First-principles data

According to PBEsol (partly with r2SCAN force constants) + T-matrix and Boltzmann transport, Sn on In's site in ZnInGaO4 [R3m] (ordered model, charge +1, no free-carrier scattering, 1e20 defects/cm³, averaged over directions) (remark: the same calculation in r2SCAN missed its lab check on dopants that give free carriers; the defect's scattering is probably a little low; the real, disordered material conducts heat much less well) has a lattice thermal conductivity κL at 200 K of 39.1 W m⁻¹ K⁻¹, a lattice thermal conductivity κL at 400 K of 15.9 W m⁻¹ K⁻¹ and a lattice thermal conductivity κL at 600 K of 9.87 W m⁻¹ K⁻¹.